Calculated properties

silver indium ditelluride (AgInTe2) (I-42d), Ag_In defect; r2SCAN+rVV10 with HSE06 band edges; unpaired electrons (charge 0) 0.00; unpaired electrons (charge -1) 1; unpaired electrons (charge -2) 0.00